We ran r2SCAN on BaRh6Ge4 (P-6m2) and found that its 4p orbital population per Ge atom (occupied states) is 2.7 and its occupied Ge 4p band centre relative to EF is -3.87 eV.

When Ge1 Se4 Ti1 (Cmc2_1, no. 36) is calculated with r2SCAN+rVV10, the 3d orbital population per Ti atom (occupied states) is 2.8, the occupied Ti 3d band center relative to the valence band maximum is -2.51 eV, the 4s orbital population per Ge atom (occupied states) is 1.5, the occupied Ge 4s band center relative to the valence band maximum is -8.30 eV, the 4p orbital population per Ge atom (occupied states) is 2.3 and the 4p orbital population per Se atom (occupied states) is 4.3.

We ran r2SCAN on SrRhAsO6 (P312) and found that its 4d orbital population per Rh atom (occupied states) is 6.7, its occupied Rh 4d band center relative to the valence band maximum is -4.15 eV, its 4s orbital population per As atom (occupied states) is 0.7, its occupied As 4s band center relative to the valence band maximum is -9.61 eV, its 4p orbital population per As atom (occupied states) is 1.1 and its occupied As 4p band center relative to the valence band maximum is -5.94 eV.

We ran r2SCAN+rVV10 on C12H12NaO12Yb (C2221) and found that its 5d orbital population per Yb atom (occupied states) is 1.2, its occupied Yb 5d band center relative to the valence band maximum is -4.31 eV, its 4f orbital population per Yb atom (occupied states) is 13, its occupied Yb 4f band center relative to the valence band maximum is -1.63 eV, its 1s orbital population per H atom (occupied states) is 0.5 and its occupied H 1s band center relative to the valence band maximum is -5.89 eV.

When chromium(II) phosphate (P-1, no. 2) is calculated with r2SCAN+U, the 3d orbital population per Cr atom (occupied states) is 4.4, the occupied Cr 3d band center relative to the valence band maximum is -1.35 eV, the 3p orbital population per P atom (occupied states) is 1.1, the occupied P 3p band center relative to the valence band maximum is -7.32 eV, the 2p orbital population per O atom (occupied states) is 5.1 and the occupied O 2p band center relative to the valence band maximum is -5.12 eV.

When barium copper zinc antimonide (Ba3Cu2Zn2Sb4) (P-3m1, no. 164) is calculated with r2SCAN+rVV10, the 5p orbital population per Ba atom (occupied states) is 6.0, the occupied Ba 5p band centre relative to EF is -14.02 eV, the 3d orbital population per Cu atom (occupied states) is 9.8, the occupied Cu 3d band centre relative to EF is -3.00 eV, the 3d orbital population per Zn atom (occupied states) is 10 and the occupied Zn 3d band centre relative to EF is -7.71 eV.

We ran r2SCAN+U on NaNpGeO5 (C2/c) and found that its 6d orbital population per Np atom (occupied states) is 1.5, its occupied Np 6d band center relative to the valence band maximum is -3.82 eV, its 5f orbital population per Np atom (occupied states) is 3.6, its occupied Np 5f band center relative to the valence band maximum is -1.43 eV, its 4s orbital population per Ge atom (occupied states) is 0.6 and its occupied Ge 4s band center relative to the valence band maximum is -7.58 eV.

We ran r2SCAN on CuAu8Al2 (P-1) and found that its 3d orbital population per Cu atom (occupied states) is 9.8, its occupied Cu 3d band centre relative to EF is -2.16 eV, its 5d orbital population per Au atom (occupied states) is 9.7, its occupied Au 5d band centre relative to EF is -4.81 eV, its 3p orbital population per Al atom (occupied states) is 2.5 and its occupied Al 3p band centre relative to EF is -4.42 eV.

When tantalum niobium telluride (TaNb2Te6) (C2/m, no. 12) is calculated with r2SCAN+rVV10, the 5d orbital population per Ta atom (occupied states) is 4.2, the occupied Ta 5d band centre relative to EF is -2.42 eV, the 4d orbital population per Nb atom (occupied states) is 4.3, the occupied Nb 4d band centre relative to EF is -2.46 eV, the 5s orbital population per Te atom (occupied states) is 1.8 and the occupied Te 5s band centre relative to EF is -11.41 eV.

We ran r2SCAN on the Nb-W-Al compound Nb6W5Al (Immm, no. 71) and found that its 4d orbital population per Nb atom (occupied states) is 4.3, its occupied Nb 4d band centre relative to EF is -2.21 eV, its 5d orbital population per W atom (occupied states) is 4.9, its occupied W 5d band centre relative to EF is -2.05 eV, its 3p orbital population per Al atom (occupied states) is 2.3 and its occupied Al 3p band centre relative to EF is -2.83 eV.

When Cl5 F1 Ti1 Tl2 (I4mm, no. 107) is calculated with r2SCAN+rVV10, the 3p orbital population per Cl atom (occupied states) is 5.4, the occupied Cl 3p band center relative to the valence band maximum is -1.84 eV, the 2p orbital population per F atom (occupied states) is 5.5 and the occupied F 2p band center relative to the valence band maximum is -4.09 eV.

We ran r2SCAN on zirconium telluride (Zr2Te) (Pnma, no. 62) and found that its 4d orbital population per Zr atom (occupied states) is 3.3, its occupied Zr 4d band centre relative to EF is -1.91 eV, its 5s orbital population per Te atom (occupied states) is 1.6, its occupied Te 5s band centre relative to EF is -13.11 eV, its 5p orbital population per Te atom (occupied states) is 4.2 and its occupied Te 5p band centre relative to EF is -5.00 eV.

We ran r2SCAN on the Y-Cu-In compound Y2Cu3In5 (Ibam, no. 72) and found that its 5p orbital population per In atom (occupied states) is 2.4 and its occupied In 5p band centre relative to EF is -2.97 eV.

When the Sc-Pt-Ag compound Sc2PtAg (P4/mmm, no. 123) is calculated with r2SCAN, the 3d orbital population per Sc atom (occupied states) is 1.8, the occupied Sc 3d band centre relative to EF is -2.43 eV, the 5d orbital population per Pt atom (occupied states) is 9.0, the occupied Pt 5d band centre relative to EF is -3.88 eV, the 4d orbital population per Ag atom (occupied states) is 9.7 and the occupied Ag 4d band centre relative to EF is -5.30 eV.

We ran r2SCAN+rVV10 on rubidium scandium gallium chloride (RbScGa2Cl6) (R3, no. 146) and found that its 4p orbital population per Rb atom (occupied states) is 6.0, its occupied Rb 4p band center relative to the valence band maximum is -9.76 eV, its 3d orbital population per Sc atom (occupied states) is 1.5, its 4s orbital population per Ga atom (occupied states) is 1.9, its occupied Ga 4s band center relative to the valence band maximum is -2.64 eV and its 4p orbital population per Ga atom (occupied states) is 0.8.

We ran r2SCAN on the Zr-Pd-Au-Al compound ZrPdAuAl (P6_3mc, no. 186) and found that its 3p orbital population per Al atom (occupied states) is 2.5 and its occupied Al 3p band centre relative to EF is -3.34 eV.